| Formula | Space group | Case | Functional | Remark | Result |
|---|---|---|---|---|---|
| monoclinic lithium rubidium molybdate (RbLiMoO4) | Cc | conduction-band electrons | HSE06+SOC | The electrons are so heavy that they may hop rather than move in bands, which the calculation assumes | absolute Seebeck coefficient S(T = 600 K) at doping level N = 1e+18 cm⁻³ -802 uV/K; absolute Seebeck coefficient S(T = 600 K) at doping level N = 1e+19 cm⁻³ -603 uV/K; absolute Seebeck coefficient S(T = 600 K) at doping level N = 1e+20 cm⁻³ -405 uV/K; absolute Seebeck coefficient S(T = 600 K) at doping level N = 1e+21 cm⁻³ -204 uV/K |
| orthorhombic GeSeS | Pmm2 | T/K = 600 | r²SCAN+rVV10 | - | κL ∥ a (within one 100 nm grain) 10 W/(m K); lattice contribution to the thermal conductivity along b within one grain of size 100 nm 7.5 W/(m K); κL along c in a single 100 nm grain 0.40 W/(m K) |
| orthorhombic MoP2O8 | P21212 | p-type carriers | HSE06+SOC | The holes are so heavy that they may hop rather than move in bands, which the calculation assumes | absolute Seebeck coefficient S(T = 600 K) at doping level N = 1e+18 cm⁻³ 806 uV/K; absolute Seebeck coefficient S(T = 600 K) at doping level N = 1e+19 cm⁻³ 608 uV/K; absolute Seebeck coefficient S(T = 600 K) at doping level N = 1e+20 cm⁻³ 409 uV/K; absolute Seebeck coefficient S(T = 600 K) at doping level N = 1e+21 cm⁻³ 207 uV/K |
| PtAg3 | Pm-3m | - | r²SCAN | - | mean phonon frequency ⟨ω⟩ for Pt atoms 92 cm⁻¹; mean phonon frequency ⟨ω⟩ for Ag atoms 122 cm⁻¹ |
| monoclinic calcium gallium ruthenium oxide Ca2GaRuO6 | P21/c | T/K = 600 | r²SCAN | - | κL 3.7 W/(m K); lattice thermal conductivity κ_pure of isotopically pure material 3.7 W/(m K); lattice thermal conductivity of a polycrystal with 100 nm grains 3.2 W/(m K); thermal diffusivity α (lattice only) 1.1 mm²/s; constant-volume volumetric heat capacity ρc_v 3.48 MJ/(m³ K); anharmonic phonon linewidth as a percentage of phonon frequency (weighted by heat capacity) 4.7 |
| rhombohedral strontium lutetium oxide Sr3Lu4O9 | R3 | - | r²SCAN | - | maximum squared thickness-shear coupling factor 0.9 %; largest effective e31 of a substrate-clamped film 0.31 C/m2; maximum energy harvesting figure of merit 0.8 GPa |
| rhombohedral trilithium diindium tris(phosphate) (Li3In2(PO4)3) | R-3 | - | r²SCAN | - | electron Fröhlich parameter αe 2.67; polaron binding energy for electrons 180 meV; electron polaron effective mass 0.98 m_e; mean polar LO phonon energy 65 meV |
| hexagonal ordered W0.875Mo0.125Se2 | P-6m2 | T/K = 300 | r²SCAN+rVV10 | - | size of cubic forces relative to harmonic forces in per cent for classical thermal motion 12; percentage contribution of four-phonon processes to the scattering of heat-carrying phonons 2 |
| rhombohedral Ga4B6O15 | R3 | - | r²SCAN | - | stiffness coefficient c15 1.8 GPa |
| cubic TiRuIrGa intermetallic | F-43m | - | r²SCAN+SOC | The undoped crystal's own electrons and holes change the coefficient by 10 μV/K or more up to 10¹⁹ per cm³ at 300 K, up to 10²⁰ at 600 K and up to 10²⁰ at 900 K, and the second set's often at heavier doping and lower temperature too. Those values hang on the gap, and on giving electrons and holes the same relaxation time. HSE06 gives these bands a gap of 0.52 eV | intrinsic S at 300 K 16 uV/K; intrinsic S at 600 K 28 uV/K; intrinsic S at 900 K 40 uV/K |
| orthorhombic yttrium zinc indium selenide YZnInSe3 | Cmcm | - | HSE | - | electronic part of the relative permittivity (εel) 7.48; index of refraction (n) 2.74; n_max − n_min 0.095; R (below Eg) 0.216; electronic polarizability 25.6 Å³ per formula unit |
| monoclinic dioxomolybdenum(VI) nitrate (MoO2(NO3)2) | P21/c | - | r²SCAN and r²SCAN+rVV10 | - | highest polar LO phonon frequency 1712 cm⁻¹ |